First-principles data

Compound & Symmetry & System & Theory & Remark & Substitution energy E$_{sub}$ [eV] \\
\hline
YScIn2N4 & R-3m & C substituting for N (next to 3 In and 3 Sc), 1 in 16 & MACE-MPA-0 (machine-learned potential) & - & 2.28 \\
trigonal CdZn$_{5}$STe$_{5}$ & P3m1 & In-for-Cd substitution (In$_{\mathrm{Cd}}$), 1 in 4 & PBEsol & - & 0.80 \\
monoclinic ZrSnSe$_{4}$ & P2/m & Nb-for-Sn substitution (Nb$_{\mathrm{Sn}}$), 1 in 4 & r2SCAN & doubtful: it includes the strain energy of another functional's geometry & -1.81 \\
MoReS2Te2 & Imm2 & W substituting for Mo, 1 in 4 & PET-OMat-S (machine-learned potential) & - & 0.56 \\
Mg3SbBi & P3m1 & Li substituting for Mg (next to 3 Bi and 3 Sb), under -0.8% of biaxial strain in the (0001) plane, 1 in 18 & PET-MAD-S 1.6 (machine-learned potential) & - & -0.36 \\
delafossite CuInO2 & R-3m & Pb substituting for In, 1 in 7 & MACE-MPA-0 (machine-learned potential) & - & 1.72 \\
rhombohedral PbSnSe$_{2}$Te & R3m & Sb-for-Te substitution (Sb$_{\mathrm{Te}}$), 1 in 7 & rVV10 & - & 0.76 \\
hexagonal CaCuP & P6$_{3}$/mmc & Au-for-Cu substitution (Au$_{\mathrm{Cu}}$), 1 in 8 & r²SCAN+SOC & doubtful: it includes the strain energy of another functional's geometry & -0.03 \\